DFT results

1. double perovskite IrNiSr2O6 (space group P21/c, monoclinic): DFT (PBE) ρ 6.99 g/cm^3, formation energy ΔEcp relative to the most competing phases 13 meV atom⁻¹, cohesive energy per atom 5.04 eV/atom
2. C16 NiZr2: DFT (PBE) ρ 7.23 g/cm^3, formation energy ΔEcp relative to the most competing phases -14 meV atom⁻¹, cohesive energy per atom 6.05 eV/atom, density of states at the Fermi energy 1.11 per eV per atom [experiment: density = 7.234 g/cm³ (single crystal, 293 K)]
3. tetragonal Na2RbSbS4 (space group I-42m, tetragonal): r2SCAN+rVV10 ρ 2.85 g/cm^3, formation energy ΔEcp relative to the most competing phases -9 meV atom⁻¹, cohesive energy per atom 3.27 eV/atom
4. Fe3V2O10 (space group P-1): r2SCAN+U ρ 3.93 g/cm^3
5. tetragonal Eu2TeF2 (space group I4/mmm, tetragonal): r2SCAN meta-GGA ρ 7.05 g/cm^3, formation energy ΔEcp relative to the most competing phases 3 meV atom⁻¹, cohesive energy per atom 4.92 eV/atom
6. orthorhombic intermetallic KIrIn2 (space group Cmcm, orthorhombic): r2SCAN meta-GGA ρ 7.16 g/cm^3, formation energy ΔEcp relative to the most competing phases 78 meV atom⁻¹, cohesive energy per atom 3.34 eV/atom, density of states at the Fermi energy 0.48 per eV per atom
7. monoclinic K3FeO4 (space group C2/c, monoclinic): r2SCAN+U ρ 2.75 g/cm^3
8. tetragonal copper zinc germanium sulfide (Cu2ZnGeS4) (space group P-42m, tetragonal): r2SCAN meta-GGA ρ 4.21 g/cm^3, cohesive energy per atom 3.29 eV/atom, density of states at the Fermi energy 0.58 per eV per atom [experiment: Cu2ZnGeS4 (orthorhombic wurtz-stannite, Pmn21): density = 4.35 g/cm³ (calculated from X-ray cell)]
9. triclinic Li3Ni4F18 (lithium nickel fluoride) (space group P1, triclinic): r2SCAN+U ρ 3.85 g/cm^3
10. anticotunnite sodium sulphide: r2SCAN meta-GGA ρ 2.05 g/cm^3, formation energy ΔEcp relative to the most competing phases 35 meV atom⁻¹, cohesive energy per atom 2.94 eV/atom [experiment: Na2S (C1, Fm-3m): density = 1.856 g/cm³; Na2S (Fm-3m): cohesive energy = 204.7 kcal/mol, or 2.959 eV per atom (experimental atomization energy per formula unit)]
11. orthorhombic AlMgSbSe (space group Pmn21, orthorhombic): r2SCAN+rVV10 ρ 3.77 g/cm^3, formation energy ΔEcp relative to the most competing phases 69 meV atom⁻¹, cohesive energy per atom 3.55 eV/atom
12. TlCl3 (space group Fdd2): r2SCAN meta-GGA ρ 4.27 g/cm^3, cohesive energy per atom 2.31 eV/atom [experiment: TlCl3 (C2/m): density = 4.7 g/cm³ (298 K), cohesive energy = 2.23 eV per atom (heats of formation)]
13. tetragonal Mn2CuPN4 (space group I-42m, tetragonal): r2SCAN meta-GGA ρ 5.02 g/cm^3, formation energy ΔEcp relative to the most competing phases 129 meV atom⁻¹, cohesive energy per atom 4.49 eV/atom, density of states at the Fermi energy 0.24 per eV per atom
14. Ba2Al3Si (space group P-6m2): r2SCAN meta-GGA ρ 3.57 g/cm^3, formation energy ΔEcp relative to the most competing phases 42 meV atom⁻¹, cohesive energy per atom 3.60 eV/atom, density of states at the Fermi energy 0.57 per eV per atom
15. hexagonal SrNb3O6 (strontium niobium oxide) (space group P6322, hexagonal): r2SCAN meta-GGA ρ 5.37 g/cm^3, formation energy ΔEcp relative to the most competing phases 34 meV atom⁻¹, cohesive energy per atom 6.66 eV/atom, density of states at the Fermi energy 0.29 per eV per atom
16. K2RuOsO6 (space group Fm-3m): r2SCAN meta-GGA ρ 6.59 g/cm^3, cohesive energy per atom 4.73 eV/atom, density of states at the Fermi energy 0.29 per eV per atom
17. triclinic rhenium tetrachloride (ReCl4) (space group P-1, triclinic): r2SCAN+rVV10 ρ 4.26 g/cm^3, formation energy ΔEcp relative to the most competing phases 18 meV atom⁻¹, cohesive energy per atom 3.53 eV/atom
18. tetragonal LiOsMoO6 (lithium osmium molybdenum oxide) (space group P42nm, tetragonal): r2SCAN meta-GGA ρ 6.62 g/cm^3, formation energy ΔEcp relative to the most competing phases 47 meV atom⁻¹, cohesive energy per atom 5.34 eV/atom
19. alpha-sodium hydroxide (space group Cmcm, orthorhombic): r2SCAN meta-GGA ρ 2.11 g/cm^3, formation energy ΔEcp relative to the most competing phases 9 meV atom⁻¹, cohesive energy per atom 3.52 eV/atom [experiment: density = 2.03 g/cm³, cohesive energy = 3.4539 eV per atom (enthalpy of atomisation at 298.15 K)]
20. CaBiF7 (space group C2/c): r2SCAN meta-GGA ρ 4.97 g/cm^3, cohesive energy per atom 3.93 eV/atom
21. rhombohedral Fe7O12 (iron oxide) (space group R-3, rhombohedral): r2SCAN+U ρ 5.08 g/cm^3, formation energy ΔEcp relative to the most competing phases 126 meV atom⁻¹, density of states at the Fermi energy 0.23 per eV per atom
22. RaCuBS3 (space group C2/m): r2SCAN meta-GGA ρ 4.58 g/cm^3, formation energy ΔEcp relative to the most competing phases 41 meV atom⁻¹, cohesive energy per atom 4.49 eV/atom
23. shandite-type Pb2Pd3S2: r2SCAN meta-GGA ρ 9.03 g/cm^3, formation energy ΔEcp relative to the most competing phases 9 meV atom⁻¹, density of states at the Fermi energy 0.26 per eV per atom [experiment: Pb2Pd3S2 (laflammeite, monoclinic): density = 9.41 g/cm³ (natural mineral, calculated from X-ray cell)]
24. K2NaMnF6 (space group I4/m): r2SCAN+U ρ 3.16 g/cm^3, formation energy ΔEcp relative to the most competing phases -31 meV atom⁻¹
25. monoclinic Gd3SbO3 (space group C2/m, monoclinic): r2SCAN meta-GGA ρ 7.88 g/cm^3, formation energy ΔEcp relative to the most competing phases 14 meV atom⁻¹, cohesive energy per atom 6.33 eV/atom
26. SrVOF5 (space group P1): r2SCAN+rVV10 ρ 4.24 g/cm^3, formation energy ΔEcp relative to the most competing phases 16 meV atom⁻¹, cohesive energy per atom 5.23 eV/atom
27. Cs2CuInBr6 (space group Fm-3m): r2SCAN meta-GGA ρ 4.87 g/cm^3, formation energy ΔEcp relative to the most competing phases 31 meV atom⁻¹, cohesive energy per atom 2.89 eV/atom
28. CrFeAs (space group Pnma): r2SCAN meta-GGA ρ 6.93 g/cm^3, cohesive energy per atom 3.83 eV/atom, density of states at the Fermi energy 0.246 per eV per atom
29. monoclinic titanium pyroarsenate (TiAs2O7) (space group C2, monoclinic): r2SCAN+D4 ρ 4.10 g/cm^3, formation energy ΔEcp relative to the most competing phases -41 meV atom⁻¹
30. hexagonal CoNiGe (cobalt nickel germanide) (space group P63/mmc, hexagonal): r2SCAN meta-GGA ρ 9.06 g/cm^3, formation energy ΔEcp relative to the most competing phases 43 meV atom⁻¹, cohesive energy per atom 4.55 eV/atom, density of states at the Fermi energy 0.24 per eV per atom
31. triclinic (C3H7N)(C2N2S4) (space group P1, triclinic): r2SCAN+D4 ρ 1.52 g/cm^3, formation energy ΔEcp relative to the most competing phases 341 meV atom⁻¹
32. Th2SeS3 (space group P21/m): rev-vdW-DF2 ρ 7.73 g/cm^3, formation energy ΔEcp relative to the most competing phases 2 meV atom⁻¹